Calculated properties

1. pristine Al(111), surface Al atom (bonded to 9 Al, and to C of the adsorbate; 0.1 Å above the adsorbate-free surface's top heavy atom) beside the adsorbed product of the step CoCp(CO)2 → Co(C5H5)(CO)* + CO*, adsorbate coverage of 0.91 per nm²: RPBE ΔSCF on r²SCAN+rVV10 geometries (remark: its lab check passed, but had no case like this; the product may have lower forms) E_B(Al 2p3/2) (E_F = 0, calibrated to one experimental line) 72.91 eV, ΔBE(Al 2p3/2) vs. the substrate peak 0.27 eV
2. bare amorphous Al₂O₃ substrate, surface Al atom (bonded to 3 O, and to Cl of the adsorbate; 0.1 Å below the adsorbate-free surface's top heavy atom) beside reacted BCl3 (split into BCl2 (on Al and O) and Cl (on Al)), adsorbate coverage of 0.90 per nm²: r²SCAN ΔSCF on r²SCAN+rVV10 geometries (remark: its lab check passed, but had no case like this; one small patch, and a learned potential made the glass; its calibration, in a metal, may not carry over; other products may be lower) Al 2p3/2 binding energy (referenced to the vacuum level of the adsorbate-free surface, calibrated to one measured line) 80.68 eV
3. (0001) surface of AlN with three fluorine atoms for every four outermost aluminum atoms, surface Al atom (bonded to F and 3 N; 1.7 Å below the adsorbate-free surface's top heavy atom) beside intact adsorbed InMe3, adsorbate coverage of 1.00 per nm²: PBEsol ΔSCF on r²SCAN+rVV10 geometries (remark: its lab check passed, but had no case like this; the slab has an unscreened polarization field; partly dissociated, with a bond stretched by over 18%; the slab's own field lowers the top's lines by roughly 0.55 eV against the substrate's; its calibration, in a metal, may not carry over; at best metastable, as a reacted form is lower; a bond of the surface opens) Al 2p3/2 binding energy (referenced to the vacuum level of the adsorbate-free surface, calibrated to one measured line) 79.40 eV